Calculated properties

r²SCAN+rVV10 predicts that a free-standing (101) slab of tetragonal (P42/nmc) ZrO2 with 5 cation layers (indexed on a 3.6 × 3.6 × 5.2 Å cell, 1×2 cell, bare) (remark: not checked against measurements) has a surface stress along the 7.19 Å cell edge (tensile positive) of 3.27 N/m, a surface stress in the in-plane direction orthogonal to the 7.19 Å edge of the surface cell (positive values tensile) of 4.64 N/m and a magnitude of the surface shear stress along the 7.19 Å cell edge of 0.01 N/m.